| Compound | Symmetry | System | Theory | Remark | Eb (Fermi level at the host's own trapped hole's level, energy released on pairing) [eV] |
|---|---|---|---|---|---|
| monoclinic hafnia | P2₁/c | Sr_Hf-Sc_Hf complex | HSE06 | the host may rearrange around Sc_Hf–Sr_Hf(0); the host may rearrange around Sc_Hf(+1); the host may rearrange around Sr_Hf(+2) | 0.06 |